With r²SCAN, we obtain for monoclinic ZnScF5 (C2/c, #15) a conduction-band density-of-states effective mass of 0.76 m_0, a NC (300 K) of 1.7e+19 per cm³, an energy separation between the two lowest conduction bands of 0.25 eV, an effective hole mass of 2.7 m_0, a hole density-of-states effective mass of 3.4 m_0 and an effective density of states for holes at T = 300 K of 1.5e+20 per cm³.

With r²SCAN, we obtain for rhombohedral Na4Y3NpS8 (R-3m, #166) a conduction-band density-of-states effective mass of 0.82 m_0, a NC (300 K) of 1.9e+19 per cm³, a separation between the lowest conduction band and the next one of the same spin of 0.00 eV, an energy offset to the CBM of the other spin channel of 0.14 eV, an effective hole mass of 2.1 m_0 and a hole density-of-states effective mass of 4.0 m_0.

With r²SCAN, we obtain for orthorhombic TlInMo2O8 (Pnma, #62) a conduction-band density-of-states effective mass of 7.7 m_0, a NC (300 K) of 5.3e+20 per cm³, an energy separation between the two lowest conduction bands of 0.00 eV, an effective hole mass of 2.3 m_0, a hole density-of-states effective mass of 2.8 m_0 and an effective density of states for holes at T = 300 K of 1.2e+20 per cm³.

Calculations on rhombohedral Ba2EuV2O8 (R-3m, #166) with r²SCAN yield a conduction-band density-of-states effective mass of 2.6 m_0, a NC (300 K) of 1.1e+20 per cm³, a separation between the lowest conduction band and the next one of the same spin of 0.25 eV, an energy offset to the CBM of the other spin channel of 0.12 eV, a hole density-of-states effective mass of 43 m_0 and an effective density of states for holes at T = 300 K of 7.1e+21 per cm³.